DFT results

With GGA-PBE, we obtain for MgZn [P-6m2] a volume of 19 Å³ per atom.

Calculations on HfO4W [P4/mmm] with WC yield a density of states within about 0.2 eV of the Fermi energy of 0.696 states/eV per atom.

Calculations on GeIn2O7Si [Cm] (ε_biax = -2% in the (010) plane) with GGA-PBEsol yield a maximum first-shell bond length around oxygen of 1.767 angstrom and a strain perpendicular to the (010) plane of 2.337 %.

With rVV10, we obtain for AsI2PbY [P-6m2] a volume of 45 Å³ per atom.

With r2SCAN meta-GGA, we obtain for CRu4Si3 [R3] a crystallographic density Dx of 8.274 g cm⁻³, a mean nearest-neighbour distance of 2.199 angstrom, a lattice constant a of 6.744 angstrom, a cell length c of 7.652 angstrom and a mean C-site bond distance (CN = 13) of 2.692 angstrom.

Calculations on Ga5ScN6 [R3] with DFT-LDA (remark: doubtful: it includes the strain energy of another functional's geometry) yield a ΔEf of -0.9 eV per atom.

With r2SCAN meta-GGA, we obtain for CdZn2 [P6/mmm] a lowest optical phonon frequency at Γ (imaginary shown as negative) of 51.37 cm^-1.

Calculations on zinc-blende cadmium(II) selenide (uniaxial [001] strain of +3%, laterally clamped) with PET-OMat-S (machine-learned potential) yield an E_strain of 4.700 meV per atom and an applied uniaxial stress (σ > 0 for tension) of 1.645 GPa.

Calculations on B2NP [P-6m2] (at 1 GPa) with HSE06@PBE yield a computed bandgap energy of 0.7 eV.

With PBE+D3(BJ), we obtain for PtS4Sn [P2/m] (ε_biax = +0.5% in the (100) plane) (remark: without LO-TO splitting) a top zone-centre optical mode of 330 cm^-1.

With PBE+U, we obtain for F4FeMg [Cmmm] a VRH shear modulus G of 37.30 GPa, a Young's modulus E in the Hill approximation of 99.11 GPa and a largest single-site spin moment (m_max) of 3.814 μB.

Calculations on LiMo2NaO4 [C2/m] (ε_biax = -0.8% in the (100) plane) with GGA-PBEsol yield an E_strain of 1.974 meV per atom and a half-trace of the in-plane stress tensor (compression negative) of -3.596 GPa.

With r2SCAN meta-GGA, we obtain for KLaO6Zr2 [I-42m] (ε_biax = -2.4% in the (001) plane) a harmonic mean of the directional hole effective masses of 1.332 m_0, an E_strain of 15.81 meV per atom and a half-trace of the in-plane stress tensor (compression negative) of -7.542 GPa.

With DFT-LDA, we obtain for L12 Ga3Lu (remark: without LO-TO splitting) a top zone-centre optical mode of 195 cm^-1.

Calculations on O4SiSn [P21] (-1.5% biaxial (010) strain at constant perpendicular cell length) with GGA-PBEsol (remark: doubtful) yield a harmonic mean of the directional hole effective masses of 4.553 m_0.

With GGA-PBEsol, we obtain for GeN8Si3Sn2 [Pm] (+2.25% biaxial (001) strain at constant perpendicular cell length) a mean nearest-neighbour distance of 1.815 angstrom, a shortest Ge–neighbor distance in the first coordination shell of 1.818 angstrom and a maximum first-shell bond length around germanium of 1.840 angstrom.

Calculations on NbW3S8 [P-6m2] (-2% uniaxial strain along [0001]) with GGA-PBEsol yield a density of states within about 0.4 eV of the Fermi energy of 0.185 states/eV per atom.

With PBE0, we obtain for C2FeO6Zn [R-3] a largest single-site spin moment (m_max) of 3.570 μB.

Calculations on Zr4ZnAlC2 [P-6m2] with GGA-PBE yield a computed bandgap energy of 0.0 eV.

With DFT-LDA, we obtain for RbSnBr3 (rubidium tin tribromide) [Pm-3m] a ΔEf of -1.4 eV per atom.

With GGA-PBE, we obtain for Ga2Ge2O7 [Fd-3m] (fixed In2Ge2O7 cell) a mean nearest-neighbour distance of 1.989 angstrom and a mean Ga-site bond distance (CN = 2) of 2.139 angstrom.

With r²SCAN+rVV10, we obtain for a sheet of MoSeS (remark: doubtful) an EA of 3.8 eV.

Calculations on thortveitite-type scandium pyrosilicate (ε_biax = +2% in the (001) plane) with GGA-PBE yield an electron band mass of 2.13 m_0.

Calculations on As2In2ScTa [F222] (ε_biax = +0.75% in the (001) plane) with PW91 yield a volume of 20 Å³ per atom.